Crystal; System; Method; Remark; Result
two-atom system of uncharged Al and Br in free space; lowest state found, E(AB) − E(A) − E(B); scalar-relativistic r2SCAN; not checked against measurements; "interaction energy at a separation of 1.8 Å -1.779 eV; interaction energy at a separation of 2 Å -3.897 eV"
two-atom system of uncharged He and Br in free space; lowest state found, E(AB) − E(A) − E(B); scalar-relativistic r2SCAN; not checked against measurements; "interaction energy at a separation of 0.3 Å 595.2 eV; interaction energy at a separation of 0.35 Å 421.1 eV; interaction energy at a separation of 0.4 Å 310.1 eV; interaction energy at a separation of 0.45 Å 233.6 eV; interaction energy at a separation of 0.5 Å 177.7 eV; interaction energy at a separation of 0.6 Å 104.0 eV"
an isolated pair of neutral Zr and Mo atoms; lowest electronic state found, relative to the separate atoms; scalar-relativistic CCSD(T); not checked against measurements; "interaction energy at a separation of 0.5 Å 2469.4 eV; interaction energy at a separation of 0.6 Å 1374.7 eV; interaction energy at a separation of 0.7 Å 824.8 eV; interaction energy at a separation of 0.8 Å 505.9 eV; interaction energy at a separation of 0.9 Å 307.1 eV; interaction energy at a separation of 1 Å 184.9 eV"
an isolated pair of neutral Cr and La atoms; lowest electronic state found, relative to the separate atoms; scalar-relativistic r2SCAN; not checked against measurements; "interaction energy at a separation of 0.7 Å 634.5 eV; interaction energy at a separation of 0.8 Å 388.7 eV; interaction energy at a separation of 0.9 Å 235.8 eV"
two-atom system of uncharged Li and Xe in free space; lowest state found, E(AB) − E(A) − E(B); scalar-relativistic PBE0; not checked against measurements; "interaction energy at a separation of 0.1 Å 10756.1 eV; interaction energy at a separation of 0.125 Å 7445.0 eV; interaction energy at a separation of 0.15 Å 5448.9 eV; interaction energy at a separation of 0.2 Å 3234.8 eV; interaction energy at a separation of 0.25 Å 2054.7 eV; interaction energy at a separation of 0.3 Å 1365.9 eV"
two-atom system of uncharged Zn and Lu in free space; lowest state found, E(AB) − E(A) − E(B); scalar-relativistic LDA; not checked against measurements; "interaction energy at a separation of 0.35 Å 7551.9 eV; interaction energy at a separation of 0.4 Å 5072.3 eV; interaction energy at a separation of 0.45 Å 3530.8 eV; interaction energy at a separation of 0.5 Å 2527.0 eV; interaction energy at a separation of 0.6 Å 1353.4 eV; interaction energy at a separation of 0.7 Å 735.9 eV"
an isolated pair of neutral Mn and Ir atoms; lowest electronic state found, relative to the separate atoms; scalar-relativistic PBE0; "not checked against measurements; lacks spin-orbit coupling, which matters here"; "interaction energy at a separation of 1 Å 136.9 eV; interaction energy at a separation of 1.1 Å 81.64 eV; interaction energy at a separation of 1.2 Å 47.91 eV; interaction energy at a separation of 1.3 Å 27.72 eV; interaction energy at a separation of 1.4 Å 15.79 eV; interaction energy at a separation of 1.5 Å 8.834 eV"
two-atom system of uncharged H and Ne in free space; lowest state found, E(AB) − E(A) − E(B); scalar-relativistic LDA; not checked against measurements; "interaction energy at a separation of 0.25 Å 168.4 eV; interaction energy at a separation of 0.3 Å 109.6 eV; interaction energy at a separation of 0.35 Å 73.24 eV; interaction energy at a separation of 0.4 Å 50.07 eV; interaction energy at a separation of 0.45 Å 34.96 eV; interaction energy at a separation of 0.5 Å 24.94 eV"
two-atom system of uncharged Al and K in free space; lowest state found, E(AB) − E(A) − E(B); scalar-relativistic Hartree-Fock; not checked against measurements; "interaction energy at a separation of 0.4 Å 1172.3 eV; interaction energy at a separation of 0.45 Å 849.7 eV; interaction energy at a separation of 0.5 Å 628.9 eV; interaction energy at a separation of 0.6 Å 370.1 eV; interaction energy at a separation of 0.7 Å 237.5 eV; interaction energy at a separation of 0.8 Å 163.3 eV"
two-atom system of uncharged Cr and Ni in free space; lowest state found, E(AB) − E(A) − E(B); scalar-relativistic MP2; "not checked against measurements; far from CCSD(T), as second order isn't enough"; interaction energy at a separation of 1.2 Å 18.75 eV
two-atom system of uncharged Rh and Te in free space; lowest state found, E(AB) − E(A) − E(B); scalar-relativistic CCSD(T); not checked against measurements; "interaction energy at a separation of 1 Å 264.6 eV; interaction energy at a separation of 1.1 Å 172.1 eV; interaction energy at a separation of 1.2 Å 110.4 eV; interaction energy at a separation of 1.3 Å 69.95 eV; interaction energy at a separation of 1.4 Å 43.83 eV; interaction energy at a separation of 1.5 Å 26.82 eV"
an isolated pair of neutral As and Ag atoms; lowest electronic state found, relative to the separate atoms; scalar-relativistic LDA; not checked against measurements; "interaction energy at a separation of 0.3 Å 9508.5 eV; interaction energy at a separation of 0.4 Å 4474.5 eV; interaction energy at a separation of 0.45 Å 3198.0 eV; interaction energy at a separation of 0.5 Å 2271.7 eV; interaction energy at a separation of 0.6 Å 1227.6 eV; interaction energy at a separation of 0.7 Å 722.1 eV"